r²SCAN ΔSCF on r²SCAN+rVV10 geometries run on pristine (-111) facet of m-HfO2, C atom (in CH3S; bonded to 3 H and S) of reacted MeSH (split into CH3S (on Hf) and H (on O)), coverage 0.76 per nm² (remark: not checked against measurements; other products may be lower) finished: core-level C 1s binding-energy shift (relative to C bonded to 3 H and S in gaseous MeSH) = -1.45 eV, initial-state part of the C 1s shift (relative to C bonded to 3 H and S in gaseous MeSH) = 0.22 eV, final-state (screening) part of the C 1s shift (relative to C bonded to 3 H and S in gaseous MeSH) = -1.67 eV